First-principles data

According to PET-OMAD-S (machine-learned potential), ordered Ge0.5Sn0.5Se (C2/m, monoclinic) has a highest phonon frequency at q = 0 for the cell used in the calculation of 152.6 cm⁻¹. At the r2SCAN+D3(BJ)-ATM level, CsTaOBr2Cl2 (C2, monoclinic) shows a highest phonon frequency at q = 0 for the cell used in the calculation of 617.8 cm⁻¹. According to rVV10, HfSn3Se8 (P-3m1) has a highest phonon frequency at q = 0 for the cell used in the calculation of 216.5 cm⁻¹ and an energy of mixing ΔE_mix (reference states: SnSe2 and HfSe2, both in space group P-3m1) of 40.98 meV atom⁻¹. At the PET-OMAD-S+D3(BJ) (machine-learned potential) level, La4LuSc3O12 (P-1) shows a highest phonon frequency at q = 0 for the cell used in the calculation of 625.5 cm⁻¹ and an energy of mixing ΔE_mix (reference states: LaLuO3 and LaScO3, both in space group Pnma) of 1.087 meV atom⁻¹. At the PBEsol level, BaPbO3 (I4/mcm, tetragonal) (same cell size and shape as BaZrO3) shows a highest phonon frequency at q = 0 for the cell used in the calculation of 698.2 cm⁻¹. At the rVV10 level, InCl2Br (Cm, monoclinic) shows a highest phonon frequency at q = 0 for the cell used in the calculation of 253.9 cm⁻¹. According to HSE06+D3(BJ), AuSeBr (P-1, triclinic) has a highest phonon frequency at q = 0 for the cell used in the calculation of 275.9 cm⁻¹. According to rigid-ion Morse (force field), Sr2TiSnO6 (I4/m, tetragonal) (remark: doubtful) has a highest phonon frequency at q = 0 for the cell used in the calculation of 872.4 cm⁻¹. At the MACE-MPA-0 (machine-learned potential) level, Nb3Fe2Pd (P4/mmm) shows a highest phonon frequency at q = 0 for the cell used in the calculation of 236.6 cm⁻¹. At the r2SCAN level, HfCl4 (I41/amd, tetragonal) shows a highest phonon frequency at q = 0 for the cell used in the calculation of 357.5 cm⁻¹. According to BLYP, CuAuV2O6 (R3) has a highest phonon frequency at q = 0 for the cell used in the calculation of 735.6 cm⁻¹. At the r2SCAN+D3(BJ)-ATM level, MgZnSb2O7 (C2) shows a highest phonon frequency at q = 0 for the cell used in the calculation of 945.6 cm⁻¹ and an energy of mixing ΔE_mix (reference states: Mg2Sb2O7 and Zn2Sb2O7, both in space group C2/m) of 1.892 meV atom⁻¹. According to r2SCAN, Ga3AlSb4 (Pm) has a highest phonon frequency at q = 0 for the cell used in the calculation of 318.0 cm⁻¹. At the MACE-MPA-0 (machine-learned potential) level, SrPbCu4O4 (I-4m2, tetragonal) shows a highest phonon frequency at q = 0 for the cell used in the calculation of 564.9 cm⁻¹. According to HSE06, Ga3AlSb3As (Cm, monoclinic) has a highest phonon frequency at q = 0 for the cell used in the calculation of 336.4 cm⁻¹. At the optB86b-vdW level, BiSb (R3m, rhombohedral) shows a highest phonon frequency at q = 0 for the cell used in the calculation of 125.3 cm⁻¹. At the PBEsol level, LuScB4 (Pmmm, orthorhombic) (remark: doubtful) shows a highest phonon frequency at q = 0 for the cell used in the calculation of 765.5 cm⁻¹. According to r2SCAN+D3(BJ), Hf4Se4Te3S (P3m1) has a highest phonon frequency at q = 0 for the cell used in the calculation of 284.6 cm⁻¹ and an energy of mixing ΔE_mix (reference states: HfSeTe and HfSeS, both in space group P3m1) of 5.036 meV atom⁻¹. According to r2SCAN+D3(BJ), HgPO2I (P21/m, monoclinic) has a highest phonon frequency at q = 0 for the cell used in the calculation of 899.3 cm⁻¹. According to r2SCAN, cubic YOH (F-43m) has a highest phonon frequency at q = 0 for the cell used in the calculation of 1091 cm⁻¹. At the r2SCAN level, Hf3ZrIr4As4 (P-43m, cubic) shows a highest phonon frequency at q = 0 for the cell used in the calculation of 241.4 cm⁻¹ and an energy of mixing ΔE_mix (reference states: ZrIrAs and HfIrAs, both in space group F-43m) of -0.113 meV atom⁻¹. At the PET-MAD-S 1.6 (machine-learned potential) level, clausthalite (PbSe) shows a highest phonon frequency at q = 0 for the cell used in the calculation of 136.2 cm⁻¹. According to MACE-MPA-0 (machine-learned potential), SrAgGa3 (Fmm2) has a highest phonon frequency at q = 0 for the cell used in the calculation of 181.7 cm⁻¹. At the PET-OMat-S (machine-learned potential) level, LaTa2Ru3 (P4/mmm, tetragonal) shows a highest phonon frequency at q = 0 for the cell used in the calculation of 220.3 cm⁻¹. At the HSE06 level, SrSbO3 (R-3, rhombohedral) shows a highest phonon frequency at q = 0 for the cell used in the calculation of 658.3 cm⁻¹. At the HSE06+D3 level, B2Se2ClF (Amm2) shows a highest phonon frequency at q = 0 for the cell used in the calculation of 1342 cm⁻¹ and an energy of mixing ΔE_mix (reference states: BSeF and BSeCl, both in space group Amm2) of -4.353 meV atom⁻¹. At the r2SCAN+D3(BJ) level, SbAs3O2S4 (Cm, monoclinic) shows a highest phonon frequency at q = 0 for the cell used in the calculation of 779.3 cm⁻¹. At the PET-MAD-S 1.6 (machine-learned potential) level, Ag4Cu3AuSb4 (I-42m, tetragonal) shows a highest phonon frequency at q = 0 for the cell used in the calculation of 176.0 cm⁻¹ and an energy of mixing ΔE_mix (reference states: AgCuSb and AgAuSb, both in space group P4/nmm) of 9.367 meV atom⁻¹. According to HISS, Y4AlGa3O12 (P-1, triclinic) has a highest phonon frequency at q = 0 for the cell used in the calculation of 731.7 cm⁻¹ and an energy of mixing ΔE_mix (reference states: YGaO3 and YAlO3, both in space group Pnma) of 3.844 meV atom⁻¹. According to AM05, InPbSb (P3m1) has a highest phonon frequency at q = 0 for the cell used in the calculation of 128.3 cm⁻¹. According to LDA, MgCdV2O7 (C2, monoclinic) has a highest phonon frequency at q = 0 for the cell used in the calculation of 913.9 cm⁻¹. In experiments on unstrained NiO (rhombohedral, R-3m), the ordered moment is 2 μB (for Ni, neutron diffraction). According to PBEsol, NiO (R-3m, rhombohedral) (-2.25% [11-20] uniaxial strain, lateral dimensions fixed) has a highest phonon frequency at q = 0 for the cell used in the calculation of 444.7 cm⁻¹, a maximum local spin moment of 1.289 μ_B, an E_strain of 4.653 meV atom⁻¹ and an axial stress under uniaxial loading (tensile positive) of -7.742 GPa.